Simulation summary

Sc2Nb4Si3C3 in C2/c by DFT (r2SCAN) → formation energy -0.67 eV/atom
LaMgGa3 in I-4m2 by DFT (r2SCAN) → formation energy -0.56 eV/atom
SrZnGe3 in I4mm by DFT (r2SCAN) → formation energy -0.29 eV/atom
K2Be2SnF8 in R-3m by DFT (r2SCAN) → formation energy -3.14 eV/atom
K2RuONCl5 in Pnma by DFT (r2SCAN) → formation energy -1.35 eV/atom
Ca2Ir2Si2B in C2/m by DFT (r2SCAN) → formation energy -0.87 eV/atom
ZrCu9 in C2/m by DFT (r2SCAN) → formation energy -0.01 eV/atom
La4SiTeS2 in P2/m by r2SCAN+rVV10 → formation energy -1.89 eV/atom